Computed values

Pb2Si2CGe3 (Pm) / DFT (r2SCAN) / mean distance between the Pb site and its first-shell neighbors 2.377 Å
Pb$_{2}$SeCTe$_{5}$ (#156) / rVV10 (remark: doubtful: the result may have an error that comes from the set-up or the analysis) / mean distance between the Pb site and its first-shell neighbors 3.227 Å
Pb$_{2}$SiC (#8) / DFT (r2SCAN) (remark: doubtful: the result may have an error that comes from the set-up or the analysis) / mean distance between the Pb site and its first-shell neighbors 2.678 Å
Pb4SSe2Te (Pm) / r²SCAN+rVV10 / mean distance between the Pb site and its first-shell neighbors 2.983 Å
AuAgPb$_{3}$ (#5) / DFT (r2SCAN) / mean distance between the Pb site and its first-shell neighbors 3.076 Å
Pb$_{2}$STe (#6) / DFT-PBE / mean distance between the Pb site and its first-shell neighbors 2.837 Å